Calculated properties

LDA predicts that CoPd intermetallic (R-3m, no. 166) (under 12 GPa) has a theoretical electronic band gap of 0.00 eV. Experimentally, Pd0.5Co0.5 (alloy) at ambient pressure has a band gap of 0 eV (metallic, no gap).
optB88-vdW predicts that nickel selenide (Ni2Se) (Cmcm, no. 63) (+1% axial strain in the [001] direction) has a DOS within ~0.2 eV of EF of 1.115 states/eV per atom.
r2SCAN predicts that WCa2SeO8 (P2/c, no. 13) has an orientationally averaged effective hole mass (harmonic average) of 2.348 m0.
r2SCAN gives AlIn3NAs3 (P3m1, no. 156) (in the Ga3AlNAs3 lattice) a DOS within ~0.2 eV of EF of 0.059 states/eV per atom.
r2SCAN+rVV10 predicts that calcium magnesium oxide (Ca3MgO) (Pm-3m, no. 221) has a volume of 24.2 A^3/atom.
PBEsol gives indium hafnium zirconium nitride (InHfZr2N4) (P2/m, no. 10) a Debye temperature derived from elastic moduli of 532.2 K.
HSE06 gives CuEuSCl (P4/nmm, no. 129) a net magnetization of 1.75 Bohr magnetons per atom.
r2SCAN predicts that scandium indium telluride (ScInTe2) (P-3m1, no. 164) has a formation energy per atom of -0.98 eV per atom.
r2SCAN gives Al3Mo2Cu intermetallic (P4/mmm, no. 123) (-1% biaxial strain parallel to (001)) an a of 3.249 Å, a unit-cell edge length c of 8.301 Å, a calculated density of 6.375 g/cm³, an average distance from each atom to its closest neighbor of 2.628 Å, a shortest Mo–X distance (X in the first shell) of 2.531 Å and a maximum distance from Mo to its first-shell neighbors of 2.885 Å.
PBEsol gives lithium aluminum titanium selenide (LiAlTiSe4) (I-4, no. 82) a volume of 25.2 A^3/atom.
PBEsol predicts that VHfSeTe3 (Pm, no. 6) has a net magnetization of 0.23 Bohr magnetons per atom.
r2SCAN gives Ru3Ni5 intermetallic (Cmmm, no. 65) a DOS within ~0.2 eV of EF of 1.477 states/eV per atom.
r2SCAN gives BaRh2Sn (P63/mmc) (-1% biaxial strain in the (10-10) plane) a unit-cell edge length c of 11.08 Å, a calculated density of 7.684 g/cm³, an average distance from each atom to its closest neighbor of 2.776 Å, a shortest Ba–X distance (X in the first shell) of 3.151 Å, a maximum distance from Ba to its first-shell neighbors of 3.151 Å and an εzz (z normal to the (10-10) plane) of 0.614 %.
r2SCAN gives AuLi4 intermetallic (I4/m, no. 87) a calculated density of 4.666 g/cm³, an average distance from each atom to its closest neighbor of 2.720 Å, an a of 6.233 Å, a unit-cell edge length c of 4.117 Å and an average Li-site bond length (12 nearest neighbors) of 2.840 Å.
DD-r2SCANH predicts that Cd4SiGe3N8 (P-4, no. 81) has a theoretical electronic band gap of 2.59 eV.
r2SCAN predicts that gamma-Ge3N4 (-1.6% biaxial strain parallel to (110)) has a volume of 9.7 A^3/atom.
r2SCAN predicts that scandium chromium gold carbide (Sc2CrAuC) (Cmmm, no. 65) (120° spin spiral) (remark: doubtful) has a volume of 16.1 A^3/atom.
r2SCAN+rVV10 gives RhNi7 (Fm-3m) a net magnetization of 0.76 Bohr magnetons per atom.
vdW-DF-C09 predicts that ordered PtS1.25Te0.75 (Pm, no. 6) has a DOS within ~0.4 eV of EF of 0.289 states/eV per atom.
MS-PBEl gives La2Pd4In3Si (P-4m2) a volume of 21.8 A^3/atom.
r2SCAN gives Si5C3 (P-4m2) (at 3 GPa) (remark: doubtful) a DOS within ~0.2 eV of EF of 0.224 states/eV per atom.
r2SCAN gives calcium silver sulfide (CaAg2S2) (P-3m1, no. 164) an orientationally averaged effective hole mass (harmonic average) of 0.485 m0 and a median photon energy of the optical transitions of 5.701 eV.
PBEsol predicts that ordered In0.25Al0.75N (Pm, no. 6) (+2% biaxial strain parallel to (001)) has a volume of 11.9 A^3/atom.
HSE06 predicts that WCuNi6 (P4/mmm) has a volume of 11.2 A^3/atom.
r2SCAN predicts that VPd4Au3 intermetallic (Fmmm, no. 69) (-3% biaxial strain parallel to (001)) has an a of 5.517 Å, a cell length b of 5.522 Å, a unit-cell edge length c of 16.32 Å, a calculated density of 14.27 g/cm³, an average distance from each atom to its closest neighbor of 2.755 Å and a shortest V–X distance (X in the first shell) of 2.754 Å.
HSE06 gives lanthanum scandium gallium nitride (La2Sc3GaN6) (Pm, no. 6) a calculated density of 5.900 g/cm³, an average distance from each atom to its closest neighbor of 2.260 Å, an a of 5.901 Å, a cell length b of 3.293 Å, a unit-cell edge length c of 8.208 Å and a ∠(a, c) of the conventional cell of 91.81 degrees.
PET-OMAD-S+D3(BJ) (machine-learned potential) predicts that Y2CBrCl (P1, no. 1) has a volume of 21.2 A^3/atom.
r2SCAN predicts that KSrHgSb (P-43m) has a volume of 34.0 A^3/atom.
HSE06 gives Hg3SbI3 (Pm, no. 6) (remark: doubtful: it includes the strain energy of another functional's geometry) a formation energy per atom of -0.35 eV per atom.
r2SCAN+SOC gives Au9CuAg2 intermetallic (Cmmm, no. 65) (under 8 GPa) a DOS within ~0.4 eV of EF of 0.261 states/eV per atom.
MACE-MPA-0 (machine-learned potential) predicts that magnesium nickel oxide (MgNi2O3) (C2/m, no. 12) has a G_VRH of 103.8 GPa, a modulus of elasticity (Hill average) of 259.6 GPa, a largest normal-mode wavenumber at the simulation cell's Brillouin-zone center of 494.4 cm-1, a relative energy vs. Immm ordering of -9.073 meV atom⁻¹, a Poisson's ratio (Voigt–Reuss–Hill average) of 0.250 and a longitudinal sound speed in the polycrystalline material of 7.575 km s⁻¹.
HSE06 predicts that Au2CaSiS4 (I222, no. 23) has a volume of 24.6 A^3/atom.